First-principles data

gas-phase abstraction Ru(acac)2(CO)2 + H → Ru(CH3C(O)CHC(CH2)O)(acac)(CO)2 + H2, acac: acetylacetonate; ωB97X-D3(BJ); activation entropy at 298 K and 1 bar (from separated reactants, doublet path): -95.2 J/(mol K); zero-point contribution to the activation enthalpy (from separated reactants, doublet path): -6.3 kJ/mol
N on O's site in amorphous In-Ga-Zn oxide (In:Ga:Zn = 1:1:2); DFT-r2SCAN (remark: a learned potential made the glass; not checked against measurements, and a related check on crystals missed); standard deviation over sites of the reaction energy of filling the O vacancy (from ½N2, charge 0 when empty and -1 when filled, Fermi level at the conduction band minimum): 0.47 eV; standard deviation over sites of the reaction energy of filling the O vacancy (from ½N2, charge +2 when empty and -1 when filled, Fermi level at the conduction band minimum): 0.56 eV
RuAl(110) (clean surface), surface Al atom (bonded to 6 Ru and 2 Al, and to O of the adsorbate; 0.1 Å above the adsorbate-free surface's top heavy atom) beside intact adsorbed CF3COOH, coverage 1.00 per nm²; RPBE ΔSCF on r2SCAN+rVV10 geometries (remark: its lab check passed, but had no case like this); core-level Al 2p3/2 binding-energy shift (relative to the substrate's own line): 0.66 eV
diamond cubic Si (Fd-3m), Ag on Si's site next to interstitial H, net spin 2 μB at charge 0 and 1 μB at charge -1; DFT-r2SCAN (remark: the spin is unsure; such barriers missed their lab check, and real ones can be far lower); Marcus capture barrier (electron capture at charge 0): 0.03 eV; Marcus capture barrier (hole capture at charge -1): 0.49 eV